First-principles data

HSE06 hybrid DFT predicts that tetragonal calcium osmium arsenide (CaOs2As2) in I4/mmm has a calculated energy gap of 0.00 eV.
DFT-LDA predicts that Rb2PdCuF6 in Fm-3m (on the lattice of Rb2PdAgF6) has a calculated energy gap of 0.00 eV.
HSE06 hybrid DFT gives orthorhombic HgSn3Te3Se in Amm2 (in the PbSn3Te3Se lattice) a calculated energy gap of 0.00 eV.
r2SCAN meta-GGA gives orthorhombic scandium gallium nitride (Sc2GaN3) in Immm a calculated energy gap of 1.26 eV.